- zb-GaN:Zn,Sn with Zn on 25% and Sn on 25% of cation sites, zero stress, one Ga24Zn12Sn12N48 special quasirandom structure (SQS): DFT (LDA) (remark: not checked against measurements) total energy difference with respect to the wurtzite phase -1.7 meV per formula unit
- zinc blende AlN with Ga on 8.33% of the cation sites and Gd on 8.33% of the cation sites, stress-free, one quasi-random Al40Ga4Gd4N48 cell: HSE06 on r2SCAN+rVV10 geometries (remark: not checked against measurements) total energy difference with respect to the wurtzite phase 53.4 meV per formula unit
- B3 (zinc blende) Al0.75Sc0.25N substitutionally doped with 2.08 cation% Ca and 2.08 anion% O, zero stress, one Al35Sc12CaN47O special quasirandom structure (SQS): DFT (LDA) (remark: not checked against measurements) total energy difference with respect to the wurtzite phase 105.2 meV per formula unit
- layered hexagonal phase of Al0.67Sc0.33N containing magnesium at 4.17% and silicon at 4.17% of the cation sites, constrained to stay flat, zero stress, one Al28Sc16Si2Mg2N48 special quasirandom structure (SQS): r2SCAN+rVV10 (remark: not checked against measurements) total energy difference with respect to the wurtzite phase 73.9 meV per formula unit
- layered hexagonal phase of AlN containing strontium at 12.5% and hafnium at 12.5% of the cation sites, constrained to stay flat, zero stress, one Al36Sr6Hf6N48 special quasirandom structure (SQS): HSE06 on r2SCAN+rVV10 geometries (remark: not checked against measurements) total energy difference with respect to the wurtzite phase 198.8 meV per formula unit
- nonpolar layered hexagonal ZnO in which the layers are held flat, lithium substitutes for 8.33% of the cations and 4.17% of the oxygen sites are left empty to compensate, zero stress, one Zn44Li4O46 special quasirandom structure (SQS): DFT (LDA) (remark: not checked against measurements) total energy difference with respect to the wurtzite phase 90.9 meV per formula unit
- layered hexagonal (held flat) AlN with As on 2.08% of the anion sites, stress-free, Al48N47As cell: HSE06 on r2SCAN+rVV10 geometries (remark: not checked against measurements) total energy difference with respect to the wurtzite phase 248.8 meV per formula unit
- layered hexagonal (held flat) Zn0.67Mg0.33O with Al on 4.17% of the cation sites and compensating vacancies on 2.08% of the cation sites, stress-free, one quasi-random Zn29Mg16Al2O48 cell: DFT (LDA) (remark: not checked against measurements) total energy difference with respect to the wurtzite phase 30.4 meV per formula unit
- zinc blende GaN with Mg on 12.5% of the cation sites and W on 4.17% of the cation sites, stress-free, one quasi-random Ga40Mg6W2N48 cell: HSE06 on r2SCAN+rVV10 geometries (remark: not checked against measurements) total energy difference with respect to the wurtzite phase 22.5 meV per formula unit
- NaCl-type AlN with 2.08% Li and 4.17% Hf substitution on the cation sublattice, zero stress, one Al45Hf2LiN48 special quasirandom structure (SQS): DFT (PBEsol) (remark: the same calculation in r2SCAN+rVV10 missed its lab check) total energy difference with respect to the wurtzite phase 172.1 meV per formula unit
- layered hexagonal (held flat) GaN with Ca on 25% of the cation sites and Sn on 25% of the cation sites, stress-free, one quasi-random Ga24Ca12Sn12N48 cell: r2SCAN+rVV10 (remark: not checked against measurements) total energy difference with respect to the wurtzite phase 229.7 meV per formula unit
- zb-AlN:In,Lu with In on 8.33% and Lu on 8.33% of cation sites, zero stress, one Al40In4Lu4N48 special quasirandom structure (SQS): DFT (LDA) (remark: not checked against measurements) total energy difference with respect to the wurtzite phase 46.8 meV per formula unit
- rock salt ZnO with Hf on 4.17% of the cation sites and compensating vacancies on 4.17% of the cation sites, stress-free, one quasi-random Zn44Hf2O48 cell: DFT (LDA) (remark: the same calculation in r2SCAN+rVV10 missed its lab check) total energy difference with respect to the wurtzite phase 126.2 meV per formula unit
- Ce-substituted Zn0.67Mg0.33O in the rocksalt structure (cation-site occupancy: 2.08% Ce, 2.08% compensating vacancies), zero stress, one Zn30Mg16CeO48 special quasirandom structure (SQS): DFT (r2SCAN) (remark: the same calculation in r2SCAN+rVV10 missed its lab check) total energy difference with respect to the wurtzite phase 42.6 meV per formula unit
- layered hexagonal (held flat) ZnO with Ca on 41.7% of the cation sites, stress-free, one quasi-random Zn28Ca20O48 cell: DFT (r2SCAN) (remark: not checked against measurements) total energy difference with respect to the wurtzite phase 33.0 meV per formula unit
- NaCl-type AlN with 4.17% Sr and 4.17% Ge substitution on the cation sublattice, zero stress, one Al44Sr2Ge2N48 special quasirandom structure (SQS): DFT (LDA) (remark: the same calculation in r2SCAN+rVV10 missed its lab check) total energy difference with respect to the wurtzite phase 310.2 meV per formula unit